Simulation summary

formula; symmetry; system; functional; computed band-gap energy [eV]
Hg1 S2 Zn1; No. 186; -; revTPSS; 0.59
SrCd; Pm-3m; -; PBE+SOC; 0.00
ScAlN2; P-4m2; +0.75% biaxial strain in the (100) plane; HSEsol; 3.34
layered alpha-lithium metaaluminate; -; -1.5% [0001] uniaxial strain; HSE06@PBE; 8.34